cubic Al (No. 225), Br trapped at a vacancy, vacancies in thermal equilibrium, HBr and H2 partial pressures of 1 bar each, neglecting compound formation by PBEsol on rescaled r2SCAN geometries (remark: not checked against measurements) → log10 of the solubility in Br atoms per host atom (100 °C) -31.4, log10 of the solubility in Br atoms per host atom (400 °C) -19.3, log10 of the solubility in Br atoms per host atom (800 °C) -13.6
NiSi (Pnma), interstitial Br, Br takes a site of Si and pushes that atom out, under 1 bar of Br2, if no compound forms by r2SCAN+rVV10 on rescaled r2SCAN geometries (remark: not checked against measurements; the small cell strains the interstitial, raising its energy) → log10 of the solubility in Br atoms per host atom (100 °C) -77.7, log10 of the solubility in Br atoms per host atom (400 °C) -45.2, log10 of the solubility in Br atoms per host atom (800 °C) -30.1
cubic Pd (No. 225), Br trapped at a vacancy, vacancies in thermal equilibrium, HBr and H2 partial pressures of 1 bar each, neglecting compound formation by RPBE on rescaled r2SCAN geometries (remark: not checked against measurements; run without spin, though r2SCAN would give the crystal moments) → log10 of the solubility in Br atoms per host atom (100 °C) -30.0, log10 of the solubility in Br atoms per host atom (400 °C) -18.3, log10 of the solubility in Br atoms per host atom (800 °C) -12.8